[PET-OMat-S (machine-learned potential)] Ba3In4Ge2 [C2/m] (remark: without LO-TO splitting): highest-frequency Γ mode without LO–TO splitting = 152 cm^-1
[PET-OMat-S+D3(BJ) (machine-learned potential)] pyrite-type PbO2 [Pa-3], Al substituting for Pb, 1 in 16: substitution energy = -3.23 eV
[AM05] scheelite-type yttrium vanadate, Pb dopant on an Y site (Pb_Y), 1 in 8 (remark: doubtful: it includes the strain energy of another functional's geometry): substitution energy = 7.72 eV
[SCAN+rVV10] spinel manganous ferrite: DOS near EF (about ±0.4 eV) = 0.443 states/eV per atom, spin polarization near EF = 28.64 %, largest single-site spin moment (m_max) = 4.478 Bohr magnetons; vs experimental value: ordered moment = 4.6 μB (spinel, powder, for Mn, 4.2 K, mean over tetrahedral A site, about 81% Mn, rest Fe, neutron diffraction)